When B2AsSb [P-4m2] is calculated with GGA-PBE, the C33 is 222.5 GPa, the C44 is 117.2 GPa, the Poisson's ratio (Hill) is 0.155, the Vickers hardness (empirical model) is 15.19 GPa, the vL (polycrystal) is 6.603 km/s and the transverse sound velocity vt of the polycrystalline aggregate is 4.220 km/s.